With r²SCAN, we obtain for monoclinic Mn2Cr3WB8 (C2) (remark: doubtful: it includes the strain energy of another functional's geometry) an energy of mixing from MnCr2B4 and MnW2B4 in the Immm structure of 2.811 meV/atom.